DFT results

[HSE06] 4H-SiC in P63mc, chlorine-gallium pair (ClC–GaSi), 4H polytype, charge +1, spin 1/2, on the hexagonal site of C and the hexagonal site of Si, about Cs symmetry, nucleus: Si with 4 C at 1.87 to 1.90 Å, 3.15 Å from the atom with the most spin, mean of 2 alike (remark: the isotropic part lacks core polarization): isotropic HFCC of ²⁹Si = -22.6 MHz, anisotropic part b of the silicon-29 hyperfine interaction (where A∥ = a + 2b) = -1.43 MHz